Computed values

Within ωB97M-V//r²SCAN+rVV10, the reaction C3H7Cl2Si* + H* → C3H8 + Cl2Si* at a full inhibitor layer of trichloro(propyl)silane (bound by Si(nPr)Cl3 + H* → SiC3H7Cl2* + HCl; 2.7 per nm²) on non-crystalline Al2O3 with 7.2 surface OH groups per square nanometer (supercell area of 1.11 nm²) (remark: r2SCAN+rVV10 missed its lab check on layers' densities and losses; a lower path may exist; one patch of a glass that a learned potential made; the saddle may be that of another motion; the slab has a lower form) is found to have an activation barrier of 2.42 eV.
Within rev-vdW-DF2//r²SCAN+rVV10, the etch step ClF(g) → Cl (on the site's own Si) + F (on the site's own Si), with the surface's Si-Si (the named bond) and Si-F parted (the first reaction of ClF near the Si-Si back bond of (*Si)3SiF) on Si(111) whose top-layer Si atoms each carry one F (cell area 1.15 nm²) (remark: r2SCAN+rVV10 missed its lab check on barriers; another bond may react more easily) is found to have an activation barrier (from the adsorbed state) of 0.36 eV, a transition-state energy (relative to the separated reactants) of 0.25 eV, a reverse barrier of 3.87 eV and an overall barrier (largest rise from any state to a later one) of 0.36 eV.
The reaction O-SiMe3* + BCl3 → O-BCl2* + SiMe3Cl (inhibitor's displacement; following O-H* + SiMe3(NMe2) → O-SiMe3* + HNMe2; the grafted Si is bonded to one O of the surface) on α-cristobalite SiO2(101) with 4.9 single Si-OH groups per nm² (surface supercell of 1.63 nm²) was studied in rev-vdW-DF2//r²SCAN+rVV10 (remark: not checked against measurements), where its activation barrier (from the adsorbed state) equals 1.81 eV, its transition-state energy (relative to the separated reactants) equals 1.25 eV, its reverse barrier (from the adsorbed products) equals 2.03 eV and its overall barrier (largest rise from any state to a later one, desorption included) equals 1.81 eV.
The reaction BuCHCH2 → C6H11* + H* (by C-H scission, with the H going to the surface's N; BuCHCH2 = 1-hexene) on bare (100) face of TiN (supercell area of 1.16 nm²) was studied in r²SCAN+rVV10 (remark: this method missed its lab check on barriers; crowded by its periodic images), where its activation barrier (from the adsorbed state) equals 1.14 eV.